First-principles data

MgHg2Se2S [Cmc21] by r2SCAN+rVV10 → magnetic moment per atom 0.0 μB/atom
SbP [P2/m] by r2SCAN+rVV10 → magnetic moment per atom 0.0 μB/atom
MgGaPSe [R3m] by r2SCAN+rVV10 → magnetic moment per atom 0.0 μB/atom
ZnMo2F12 [R-3] by r2SCAN+U+rVV10 (remark: the magnetic order is undecided) → magnetic moment per atom 0.1 μB/atom
LiAg$_{24}$Ca$_{7}$F$_{48}$ [Cm] by r2SCAN → magnetic moment per atom 0.0 μB/atom
CaHf$_{8}$Zr$_{12}$Nb$_{6}$N$_{27}$ [Fm$\bar{3}$m] by r2SCAN → magnetic moment per atom 0.0 μB/atom
FeAlGe [I4mm] by r2SCAN → magnetic moment per atom 0.0 μB/atom
B15PN16 [Cmc21] by HSE06+D3 → magnetic moment per atom 0.0 μB/atom